First-principles data

We ran r²SCAN+SOC on the HfAlC$_2$(110) surface (#123) (11.3 Å thick film) and found that its workfunction is 4.30 eV.
We ran r²SCAN on the La$_3$Co$_2$Ni$_4$(010) surface (#12) (7.9 Å thick film) and found that its workfunction is 3.21 eV.
When the (10-11) surface of Ta6Ni7 (R-3m) (8.2 Å film) is calculated with PBEsol, the workfunction is 4.39 eV.
When the L12 uranium trialuminide(111) surface (4.9 Å thick film) is calculated with r²SCAN (remark: not the ground state), the workfunction is 3.61 eV.
We ran HSE06 on a (100) film of Au4Ag5In (about 7 Å thick (on the ordered crystal's own axes), with Pt for the outermost Ag) (remark: doubtful) and found that its workfunction is 5.00 eV.
We ran HSE06 on the ScCu$_4$P$_2$(11$\bar{2}$0) surface (#166) (5.9 Å thick film) and found that its workfunction is 4.49 eV.
When the platinum(311) surface (#225) (3.5 Å thick film) is calculated with BEEF-vdW, the workfunction is 5.66 eV. In the lab, Pt (Fm-3m) shows a work function of 5.6 eV (before Cs adsorption).
We ran HSE06 on the (100) surface of Zr2TiRuN4 (P21/m) (10.2 Å film) and found that its workfunction is 4.37 eV.
When the YPdGe$_2$(001) surface (#63) (4.3 Å thick film) is calculated with PBEsol, the workfunction is 4.35 eV.
We ran HSE06 on the Zr$_3$RhCo$_2$Ga$_3$(10$\bar{1}$0) surface (#189) (6.0 Å thick film) and found that its workfunction is 3.63 eV.
When the (10-10) surface of Ti3MoAl2 (P-3m1) (3.9 Å film) is calculated with PBEsol, the workfunction is 4.04 eV.
We ran PBEsol on the ordered Ca$_3$Ga$_{0.5}$Al$_{0.5}$(100) surface (#139) (13.1 Å thick film) and found that its workfunction is 3.00 eV.
We ran r²SCAN on a slab cut parallel to the (100) plane of Pd$_5$Au$_7$ (thickness ≈ 13 Å, indexed as {10-12} in the underlying hexagonal cell, Ag substituted for the outermost Au) and found that its workfunction is 4.91 eV.
When the (0001) surface of Ta4Mo3 (R-3m) (6.5 Å film) is calculated with PBEsol, the workfunction is 3.78 eV.
We ran r²SCAN on the Y$_3$RuIn$_3$Ge$_2$(10$\bar{1}$0) surface (#189) (18.8 Å thick film) and found that its workfunction is 3.23 eV.
We ran r²SCAN on the TiMo$_8$(010) surface (#12) (4.4 Å thick film) and found that its workfunction is 4.47 eV.